Computed values

According to PBEsol on HSE06 geometries, a nearest-neighbor Fe_Ga–Li_Ga pair in α-gallium mononitride (charge 0, spin 5/2, about C1 symmetry, nucleus: Ga with 4 N at 1.93 to 1.95 Å, 5.54 Å from the atom with the most spin) (remark: the ground state is unsure; may be spin-contaminated; not a gapped ground state in this method) has a quadrupole coupling eQVzz/h of ⁶⁹Ga of 10.8 MHz and a net spin on the atom (in its Voronoi cell) of -0.002 electrons.
At the PBE0-D3(BJ) on r²SCAN+rVV10 geometries level, one Ne atom in a-HfAl₂O₅ (at one cell's bottleneck, in a ring of 2 Al, 2 Hf and 4 O atoms, centred 1.65 Å from the nearest atom of the undisturbed glass, closest contact Ne to Al 2.11 Å) (remark: not checked against measurements; a learned potential made the glass; bonds of the glass change) shows a barrier to permeation (highest point of the easiest path through the glass, relative to the free gas) of 3.07 eV and a barrier to diffusion (highest point of the easiest path through the glass, relative to the lowest site) of 2.42 eV.
At the PBEsol ΔSCF on r²SCAN+rVV10 geometries level, an N atom (bonded to 2 C and Ta, and to Si of the surface) of intact adsorbed Ta(NMe2)5 on bare NiSi(010), in the setting Pnma, whose b is the shortest axis (coverage 0.44 per nm²) (remark: its lab check passed, but had no case like this; the thin slab distorts; the surface is metastable, as it has a lower form; at best metastable, as a reacted form is lower) shows a core-level N 1s binding energy (from the Fermi level, calibrated to one measured line) of 400.06 eV.
According to spin-polarized r²SCAN+rVV10 on geometries relaxed without spin, a wurtzite-type Zn₀.₆₇Mg₀.₃₃O(0001) capacitor with Al-terminated CoAl(001) electrodes at zero bias (8 cation planes thick, ordered alloy with zigzag chains of the rarer cation, CsCl-type CoAl strained to fit the film, single domain) (remark: the same calculation in HSE06 missed its lab check; an interface reacted; sensitive to the k-mesh; carriers spilled into the film in r2SCAN+rVV10, so barriers and fields reflect a pinned band edge, not the interface) has an electron barrier (interface that the polarization points away from) of -0.40 eV, an electron barrier (interface that the polarization points toward) of -0.58 eV, a hole barrier (interface that the polarization points away from) of 2.54 eV and a hole barrier (interface that the polarization points toward) of 2.73 eV.
At the PBEsol on r²SCAN geometries level, vanadium diffusing by the vacancy mechanism in cubic ruthenium monoaluminide (RuAl) (space group Pm3̄m) (on Al's site, paired with a vacancy of Al) (remark: not checked against measurements; a lower, disordered structure isn't counted; a lower path may be missing; activation energies built on it missed their lab check) shows a migration barrier (in all three dimensions) of 3.56 eV and a top of the highest hop in which the guest moves (above the lowest guest-vacancy pair) of 3.56 eV.
According to PBEsol on r²SCAN geometries, one impact of a neutral 50 eV Ar atom on bare Cu(111) slab (incident at 30° from the normal, on a line that passes 0.53 Å from Cu at the top and 1.92 Å from Cu at the top, slab at 0 K) (remark: not checked against measurements; one trajectory, not a mean) has a lasting energy change (of the relaxed slab and whatever left it, at rest, over the untouched slab and the free projectile) of 1.95 eV.
At the r²SCAN ΔSCF level, a metal with a share of the trapped electrons at an O vacancy holding one H (charge -1; with two electrons trapped on metals) in amorphous InGaZnO4 of low density (5.24 g/cm³) (remark: not checked against measurements; a learned potential made the glass; without the cell's charged background, about 0.2 eV higher per unit of positive charge; some sites may ionize in a larger cell; most sites are probably less stable than at charge +1) shows a core-level Zn 2p binding-energy shift (relative to its element's mean in the defect-free film, mean over the 3 sites where it's bonded to 2 O and 1 H) of 0.41 eV and a core-level Zn 2p binding-energy shift (relative to its element's mean in the defect-free film, mean over the 7 sites where it's bonded to 3 O) of -0.18 eV.
According to TASK, O_i near the a-Hf₀.₅Zr₀.₅O₂/a-SiO₂ interface (5.8 Å into the amorphous Hf0.5Zr0.5O2 from interface 2, bonded to 2 O at charge +2, bonded to 1 Hf + 2 Zr at charge -2) (remark: one site in one model; its depth differs with its charge; the same calculation in HSE06 missed its lab check) has an effective correlation energy U (charge +1) of 0.49 eV and an effective correlation energy U (charge 0) of 0.52 eV.